Computed values

glassy HfO2-GeO2-TeO2 (molar ratio 90:5:5) by r²SCAN+rVV10 (remark: a learned potential made the glass) → vibrational specific heat (harmonic, T = 500 K) 0.329 J/g·K, vibrational specific heat (harmonic, T = 600 K) 0.340 J/g·K
glassy Hf0.55Al0.45O0.71N0.71 by r²SCAN+rVV10 (remark: a learned potential made the glass) → vibrational specific heat (harmonic, T = 100 K) 0.123 J/g·K, vibrational specific heat (harmonic, T = 150 K) 0.189 J/g·K, vibrational specific heat (harmonic, T = 200 K) 0.245 J/g·K, vibrational specific heat (harmonic, T = 250 K) 0.290 J/g·K, vibrational specific heat (harmonic, T = 300 K) 0.324 J/g·K, vibrational specific heat (harmonic, T = 400 K) 0.370 J/g·K
glassy Se55Ge30Ga15 by r²SCAN+rVV10 (remark: a learned potential made the glass) → vibrational specific heat (harmonic, T = 500 K) 0.323 J/g·K, vibrational specific heat (harmonic, T = 600 K) 0.325 J/g·K
glassy ZnO–SnO2–Ga2O3 (57 mol% ZnO, 31.3 mol% SnO2, 11.7 mol% Ga2O3) by r²SCAN+rVV10 (remark: a learned potential made the glass) → vibrational specific heat (harmonic, T = 500 K) 0.519 J/g·K, vibrational specific heat (harmonic, T = 600 K) 0.534 J/g·K
glassy ZrO2-SiO2 (molar ratio 70:30) by r²SCAN+rVV10 (remark: a learned potential made the glass) → vibrational specific heat (harmonic, T = 500 K) 0.617 J/g·K, vibrational specific heat (harmonic, T = 600 K) 0.643 J/g·K
glassy SiO2–B2O3–ZrO2 (71.4 mol% SiO2, 19 mol% B2O3, 9.5 mol% ZrO2) by r²SCAN+rVV10 (remark: a learned potential made the glass) → vibrational specific heat (harmonic, T = 500 K) 0.949 J/g·K, vibrational specific heat (harmonic, T = 600 K) 1.02 J/g·K
glassy Se63S32Ge5 by r²SCAN+rVV10 (remark: a learned potential made the glass) → vibrational specific heat (harmonic, T = 500 K) 0.381 J/g·K, vibrational specific heat (harmonic, T = 600 K) 0.384 J/g·K
glassy La2O3–Nb2O5–ZrO2–HfO2 (39.7 mol% La2O3, 19 mol% Nb2O5, 33.3 mol% ZrO2, 7.9 mol% HfO2) by r²SCAN+rVV10 (remark: a learned potential made the glass) → vibrational specific heat (harmonic, T = 500 K) 0.435 J/g·K, vibrational specific heat (harmonic, T = 600 K) 0.447 J/g·K